First-principles data

| Formula | Space group | Theory | Lowest optical phonon at the zone centre (negative if imaginary) [cm⁻¹] |
|---|---|---|---|
| BaPdPt<sub>2</sub>O<sub>6</sub> | Cmmm, No. 65 | MACE-MPA-0 (machine-learned potential) | 71.74 |